(111)-oriented AgCu<sub>2</sub>S<sub>4</sub>Sb surface (I-42m, no. 121) by r2SCAN+rVV10 => specific surface energy 0.5 J m⁻²